First-principles data

HSE06+BSE run on CdB2C8N8 (P-3m1) finished: binding energy of the lowest Q = 0 exciton = 2.979 eV, lowest optically allowed excitonic transition energy = 5.766 eV, refractive index at 589 nm including excitonic effects = 1.621
r2SCAN run on NpSO5, two-dimensional crystal finished: E_f = -2.2 eV atom⁻¹